Computed values

| Compound | Space group | Functional | Result |
|---|---|---|---|
| AgAlAu2 | P4/mmm, no. 123 | PET-MAD-S 1.6 (machine-learned potential) | polycrystalline shear modulus in the Voigt-Reuss-Hill approximation 23.81 GPa; polycrystalline Young's modulus (Hill) 66.56 GPa; C11 121.4 GPa; C12 101.8 GPa; C13 101.2 GPa; C33 126.2 GPa |
| Mg2SnSiAs4 | I-4 | AFQMC | atomization energy per atom 3.285 eV per atom |